Simulation summary

Ag4Bi2O5 (space group No. 52) (at 300 K) was studied in r²SCAN, where its cubic forces at classical thermal displacements percent of harmonic equals 21, its four phonon percent of heat carrying phonons scattering equals 17 and its tunnelling percent of conductivity equals 43.